Simulation summary

With r²SCAN, we obtain for Mg3Cu2Ga9 (Immm) a N(EF) of 0.27 per eV per atom.
Calculations on CaPtAs (P-6m2) with r²SCAN yield a N(EF) of 0.52 per eV per atom.
Calculations on NiZr3N (#63) with r²SCAN yield a N(EF) of 0.47 per eV per atom.
With r2SCAN+rVV10, we obtain for Bi4In15Sb (#123) a N(EF) of 0.47 per eV per atom.
With r²SCAN, we obtain for FrLiAm2O4 (Cmcm) a N(EF) of 0.23 per eV per atom.
Calculations on Sr3Mg2Sn9 (Immm) with r²SCAN yield a N(EF) of 0.41 per eV per atom.
Calculations on Ir5MnZr6 (#65) with r²SCAN yield a N(EF) of 0.74 per eV per atom.
Calculations on Mn2Ti4Si5 (#72) with r²SCAN yield a N(EF) of 0.36 per eV per atom.
Calculations on GaNiCoV (#119) with r²SCAN yield a N(EF) of 0.76 per eV per atom.
With r²SCAN, we obtain for Rh6MgGe3P (#187) a N(EF) of 0.38 per eV per atom.
With r²SCAN, we obtain for Nb3V3Pt2 (Pmm2) a N(EF) of 0.77 per eV per atom.
With r²SCAN, we obtain for Ag2PdSr8 (#12) a N(EF) of 0.72 per eV per atom.
With r²SCAN, we obtain for AlZnAg (#156) a N(EF) of 0.22 per eV per atom.
Calculations on YbRuIrSi2 (I-4m2) with r²SCAN yield a N(EF) of 0.82 per eV per atom.
With r²SCAN, we obtain for Cr4TaZr (#216) a N(EF) of 0.53 per eV per atom.
Calculations on Zn2Rh5Mn (#139) with r²SCAN yield a N(EF) of 0.82 per eV per atom.
Calculations on La2Rh3Al5 (Ibam) with r²SCAN yield a N(EF) of 0.54 per eV per atom.
With r²SCAN, we obtain for AgNi3La2Ge4 (#115) a N(EF) of 0.51 per eV per atom.
Calculations on YTaN2 (P63/mmc) with r²SCAN yield a N(EF) of 0.023 per eV per atom.
With r²SCAN, we obtain for AlAuLa (#187) a N(EF) of 0.55 per eV per atom.
With r²SCAN, we obtain for InAgPdLa (#160) a N(EF) of 0.93 per eV per atom.
Calculations on Ni2EuSi2 (#139) with r²SCAN yield a N(EF) of 0.87 per eV per atom.
With r²SCAN, we obtain for Sr2Cu2In (Immm) a N(EF) of 0.50 per eV per atom.
Calculations on GaZn2Ag2 (#127) with r²SCAN yield a N(EF) of 0.25 per eV per atom.